compound & space group & case & theory & calculated VBM–CBM gap [eV] \\
\hline
intermetallic BaMn2Sn2 & No. 139 & +2.25% [100]/[001] shear strain & PBEsol+DMFT & 0.00 \\
NbVAs2P2 & No. 8 & - & HSE06 hybrid DFT & 0.00 \\
ordered BaS0.5Te0.5 & No. 160 & - & GLLB-SC & 3.56 \\
PtZrSe2Te2 & No. 156 & uniaxial [11-20] strain of -0.75% & rVV10 & 0.00 \\